pristine TiN(100), reaction [C6H6N]* + GaCl3 → Cl* + [C6H6N]GaCl2 at a full inhibitor layer of aniline (bound by aniline → C6H6N* + ½ H2; 4.5 per nm²), surface cell area 1.78 nm², p = 10 Pa; transition-state theory on optB88-vdW//r2SCAN+rVV10 (remark: not checked against measurements; an unconfirmed saddle; its electronic state is in doubt; with estimated vibrations); Arrhenius activation energy of the reaction from the adsorbed state (250 °C): 1.63 eV; log10 of the rate constant of the reaction from the adsorbed state in s⁻¹ (250 °C): -2.6
O-precovered Mo(110) (θ = 0.5 ML, threefold hollows, 2×1 structure), reaction Hf(NMe2)4 → C8H23HfN4* + H* (by C-H scission, on the surface's metal atoms; Hf(NMe2)4 = tetrakis(dimethylamido)hafnium) at a full inhibitor layer of aniline (bound by aniline → C6H6N* + ½ H2; 3.9 per nm²), less one molecule per cell,, surface cell area 1.82 nm², p = 10 Pa; transition-state theory on r2SCAN+rVV10 (remark: not checked against measurements; with estimated vibrations); Arrhenius activation energy of the reaction from the adsorbed state (250 °C): 0.53 eV; log10 of the prefactor of the reaction from the adsorbed state in s⁻¹ (250 °C): 7.8; log10 of the rate constant of the reaction from the adsorbed state in s⁻¹ (250 °C): 2.7; log10 of the reverse rate constant in s⁻¹ (250 °C): 10.4; log10 of the reaction probability per collision (250 °C): -8.6
bare W(110), reaction [C2H6N]* + WF6 → F* + [C2H6N]WF5 at a full inhibitor layer of bis(dimethylamino)dimethylsilane (bound by SiMe2(NMe2)2 → SiC4H12N* + C2H6N*; 1.3 per nm²), 1.48 nm² cell, gas at 10 Pa; transition-state theory on rev-vdW-DF2//r2SCAN+rVV10 (remark: not checked against measurements; a lower path may exist; an unconfirmed saddle; other bonds change too; with estimated vibrations); Arrhenius activation energy of the reaction from the adsorbed state (400 °C): 0.31 eV; log10 of the rate constant of the reaction from the adsorbed state in s⁻¹ (400 °C): 10.9; log10 of the reverse rate constant in s⁻¹ (400 °C): 10.7; log10 of the reaction probability per collision (400 °C): -3.3
hydroxylated wurtzite ZnO(0001) (5.6 bridging OH/nm²), reaction MoCl5 → MoCl4* + Cl* at a full inhibitor layer of aniline (bound by aniline + OH* → C6H6N* + H2O; 4.9 per nm²), less one molecule per cell,, surface cell area 1.44 nm², p = 10 Pa; transition-state theory on rev-vdW-DF2//r2SCAN+rVV10 (remark: not checked against measurements; from a constrained structure, not a true saddle; the adsorbed precursor is ionized, so this holds only at about one per cell; the inhibitors move aside, over an unknown barrier; the polar slab has an unscreened field; the top may be a constrained point on the way into the layer; the top of the way in, as none of the reaction's own was located; with estimated vibrations); Arrhenius activation energy of the reaction from the adsorbed state (400 °C): 0.70 eV; log10 of the rate constant of the reaction from the adsorbed state in s⁻¹ (400 °C): 7.0; log10 of the forward rate per site in s⁻¹, ignoring the reverse reaction (400 °C): -0.4
Si(100)-(2×1), with one H on each dimer atom, carrying the product of Ru(dmbd)(CO)3 → Ru(dmbd)(CO)2* + CO, reaction Ru(dmbd)(CO)2* + H2 → RuH(CO)2(dmbd·H)* (and then RuC8H12O2 leaves to the gas), 1.18 nm² cell, gas at 10 Pa; transition-state theory on rev-vdW-DF2//r2SCAN+rVV10 (remark: not checked against measurements; an approximate top, which may be no true saddle); Arrhenius activation energy of the reaction from the adsorbed state (250 °C): 1.23 eV; log10 of the rate constant of the reaction from the adsorbed state in s⁻¹ (250 °C): 0.8; log10 of the reverse rate constant in s⁻¹ (250 °C): 6.9; log10 of the reaction probability per collision (250 °C): -11.9
amorphous SiO₂ with 4.1 OH per 100 Å² of surface, reaction [C10H22Si]H* + RuO4 → [C10H22Si]ORuO2(OH)* at a full inhibitor layer of (dimethylamino)dimethyl(octyl)silane (bound by SiMe2(nOct)(NMe2) + H* → SiC10H23* + C2H7N; 2.8 per nm²), less one molecule per cell,, surface cell area 1.45 nm², p = 10 Pa; transition-state theory on rev-vdW-DF2//r2SCAN+rVV10 (remark: not checked against measurements; one patch of a glass that a learned potential made; the reference layer relaxed to a lower form; the slab has a lower form; with estimated vibrations); Arrhenius activation energy of the reaction from the adsorbed state (250 °C): 0.85 eV; log10 of the rate constant of the reaction from the adsorbed state in s⁻¹ (250 °C): 4.3; log10 of the reverse rate constant in s⁻¹ (250 °C): 0.5; log10 of the reaction probability per collision (250 °C): -9.2
hydroxylated hexagonal La2O3(0001), with 10.0 OH per nm², reaction MoO2Cl2 → MoO2Cl* + Cl*, 1.20 nm² cell, gas at 10 Pa; transition-state theory on r2SCAN+rVV10 (remark: this method missed its lab check on sticking probabilities; a higher saddle may lie on the way; an unconfirmed saddle; includes a surface proton's move; other bonds change too; the slab has a lower form; the surface has many forms, and lower ones may exist; with estimated vibrations); Arrhenius activation energy of the reaction from the adsorbed state (250 °C): 0.17 eV; log10 of the prefactor of the reaction from the adsorbed state in s⁻¹ (250 °C): 13.5; log10 of the rate constant of the reaction from the adsorbed state in s⁻¹ (250 °C): 11.8; log10 of the forward rate per site in s⁻¹, ignoring the reverse reaction (250 °C): 4.2
amorphous Si₂N₂O slab bearing NH₂ (1.7 nm⁻²), OH (3.4 nm⁻²) and NH (3.4 nm⁻²), reaction N-H* + Hf(NMe2)4 → N-Hf(NMe2)3* + HNMe2 (Hf(NMe2)4 = tetrakis(dimethylamido)hafnium) at a full inhibitor layer of (dimethylamino)trimethylsilane (bound by SiMe3(NMe2) + H* → SiC3H9* + C2H7N; 2.5 per nm²), surface cell area 1.18 nm², p = 10 Pa; transition-state theory on ωB97M-V//r2SCAN+rVV10 (remark: not checked against measurements; its edge-sharing tetrahedra may be unusually reactive; one patch of a glass that a learned potential made; the slab has a lower form; with estimated vibrations); Arrhenius activation energy of the reaction from the adsorbed state (250 °C): 2.12 eV; log10 of the rate constant of the reaction from the adsorbed state in s⁻¹ (250 °C): -14.4; log10 of the reverse rate constant in s⁻¹ (250 °C): 6.8; log10 of the reaction probability per collision (250 °C): -26.4
clean ruthenium (0001) surface, reaction Ru(EtCp)2 → C14H17Ru* + H* (by C-H scission; Ru(EtCp)2 = bis(ethylcyclopentadienyl)ruthenium) at a full inhibitor layer of phenol (bound by phenol → C6H5O* + ½ H2; 2.5 per nm²), less one molecule per cell,, surface cell area 1.57 nm², p = 10 Pa; transition-state theory on rev-vdW-DF2//r2SCAN+rVV10 (remark: not checked against measurements; an unconfirmed saddle; with estimated vibrations); Arrhenius activation energy of the reaction from the adsorbed state (250 °C): 0.55 eV; log10 of the rate constant of the reaction from the adsorbed state in s⁻¹ (250 °C): 7.5; log10 of the reverse rate constant in s⁻¹ (250 °C): 0.5; log10 of the reaction probability per collision (250 °C): -3.3
Si₀.₅Ge₀.₅(100)-2×1 surface with one hydrogen atom bonded to each end of every dimer, reaction PH2(tBu) → PH(tBu)* + H* (PH2(tBu) = (tert-butyl)phosphine), surface cell area 1.22 nm², p = 10 Pa; transition-state theory on ωB97M-V//r2SCAN+rVV10 (remark: r2SCAN+rVV10 missed its lab check on sticking probabilities; one random arrangement of the alloy); Arrhenius activation energy of the reaction from the adsorbed state (250 °C): 1.17 eV; log10 of the rate constant of the reaction from the adsorbed state in s⁻¹ (250 °C): 0.8; log10 of the reverse rate constant in s⁻¹ (250 °C): 1.1; log10 of the forward rate per site in s⁻¹, ignoring the reverse reaction (250 °C): -7.6
amorphous HfO₂ with 6.7 OH per 100 Å² of surface, reaction O-H* + HfCl4 → O-HfCl3* + HCl at a full inhibitor layer of phenylphosphonic acid (bound by PhPO3H2 + OH* → PC6H5O3* + H* + H2O; 3.3 per nm²), surface cell area 1.19 nm², p = 10 Pa; transition-state theory on HSE06-D3(BJ)//r2SCAN+rVV10 (remark: not checked against measurements; an unconfirmed saddle; one patch of a glass that a learned potential made; with estimated vibrations); Arrhenius activation energy of the reaction from the adsorbed state (250 °C): 1.06 eV; log10 of the rate constant of the reaction from the adsorbed state in s⁻¹ (250 °C): 2.9; log10 of the reverse rate constant in s⁻¹ (250 °C): 4.8; log10 of the reaction probability per collision (250 °C): -4.1
bare Cu(111), reaction Ru(EtCp)2 → C14H17Ru* + H* (by C-H scission; Ru(EtCp)2 = bis(ethylcyclopentadienyl)ruthenium) at a full inhibitor layer of thiophene (bound by thiophene → C4H3S* + ½ H2; 4.7 per nm²), less one molecule per cell,, 1.48 nm² cell, gas at 10 Pa; transition-state theory on rev-vdW-DF2//r2SCAN+rVV10 (remark: not checked against measurements; with estimated vibrations); Arrhenius activation energy of the reaction from the adsorbed state (250 °C): 1.75 eV; log10 of the rate constant of the reaction from the adsorbed state in s⁻¹ (250 °C): -3.0; log10 of the reverse rate constant in s⁻¹ (250 °C): 6.4; log10 of the reaction probability per collision (250 °C): -14.4